the study of a defect (r²SCAN+rVV10, against HSE06's band edges, with one trapped carrier's self-interaction removed) run on thallium cadmium chloride TlCdCl3 (No. 62), S on the Cl site (S_{Cl}) finished: mid-gap defect formation energy in the most favourable chemical-potential limit = 0.03 eV
the study of a defect (r²SCAN+rVV10, against HSE06's band edges, with one trapped carrier's self-interaction removed) run on O10 Sb1 Ta1 V2 (No. 14), H at an interstitial site (H_{i}) finished: mid-gap defect formation energy in the most favourable chemical-potential limit = -0.63 eV
the study of a defect (r²SCAN+rVV10, against HSE06's band edges, with one trapped carrier's self-interaction removed) run on Ge1 I3 Rb1 (No. 33), H at an interstitial site (H_{i}) finished: mid-gap defect formation energy in the most favourable chemical-potential limit = 1.38 eV
the study of a defect (r²SCAN, against HSE06's band edges) run on zinc-blende BP (No. 216), H at an interstitial site (H_{i}) finished: mid-gap defect formation energy in the most favourable chemical-potential limit = 3.33 eV